Calculated properties

[r²SCAN] Ga2CuAgO4 (space group P-6m2), at 600 K: frequency below which heat is carried (50%) = 87 cm-1, frequency below which heat is carried (90%) = 238 cm-1
[r²SCAN] Yb3P6O6N8 (space group P-3), at 300 K: median free path (heat carriers) = 2.0 nm, median speed (heat carriers) = 1.8 km/s, median lifetime (heat carriers) = 1.2 ps
[r²SCAN] Ga3LaBaO7 (space group Cmm2): rms displacement along one axis at 0 K (Ba) = 0.037 Å, rms displacement along one axis at 0 K (La) = 0.036 Å, rms displacement along one axis at 0 K (Ga) = 0.038 Å, rms displacement along one axis at 0 K (O) = 0.060 Å
[r²SCAN+rVV10] BaTeSe (space group Cc), at 300 K: cubic forces at classical thermal displacements percent of harmonic = 26, four phonon percent of heat carrying phonons scattering = 11, tunnelling percent of conductivity = 15